- perovskite CaTiO3 with 1 In and 1 Ta both substituting for Ti per 8 formula units, lowest-energy configuration found, zero stress, space group P1, pseudocubic axes a ≤ b ≤ c, single-domain response at 0 K and constant strain: LDA (remark: the same calculation in r2SCAN+rVV10 missed its lab check; the cell is polar, so this may be a frozen ferroelectric's response; r2SCAN+rVV10 overestimates undoped CaTiO3's permittivity) orientationally averaged static dielectric constant 138, static dielectric constant along a 138, εb(0) 184, static dielectric constant along c 91.4